Computed values

Calculations on rhombohedral Cd₇ZnS₄Te₄ [#160] with DFT (PBE) yield an enthalpy of formation of -0.48 eV atom⁻¹.

With DFT-LDA, we obtain for cubic TaSi₃Ge₄ [#215] an enthalpy of formation of 0.43 eV atom⁻¹.

Calculations on monoclinic TiZrO₄ [#7] with r2SCAN meta-GGA (remark: doubtful: it includes the strain energy of another functional's geometry) yield an enthalpy of formation of -3.57 eV atom⁻¹. When TiZrO4 (Pbcn) is measured, the formation enthalpy is -2024.1 kJ/mol, or -3.4964 eV/atom (298 K).

Calculations on monoclinic Ta₂Ti₂CN [#6] with DFT (PBEsol) (remark: doubtful: it includes the strain energy of another functional's geometry) yield an enthalpy of formation of -0.95 eV atom⁻¹.

With DFT (PBEsol), we obtain for monoclinic Pt₂Ti₂GeSi₃ [#6] an enthalpy of formation of -0.60 eV atom⁻¹.

With DFT (PBEsol), we obtain for MgZnSe2 [P3m1] an enthalpy of formation of -0.92 eV atom⁻¹.

Calculations on Zr3NbC4 [Pm-3m] with PET-OMat-S (machine-learned potential) yield an enthalpy of formation of -0.83 eV atom⁻¹.

With DFT-LDA, we obtain for Mn3GaN [Pm-3m] (spins ferromagnetic) an enthalpy of formation of -0.50 eV atom⁻¹.